DFT results

## gaseous TaCl2(OH)⁻, doublet, rearranged, anion of: dichloro(hydroxo)tantalum
B2GP-PLYP-D3(BJ)//ωB97X-D3(BJ) results
electronic energy of the quartet relative to the doublet: 0.34 eV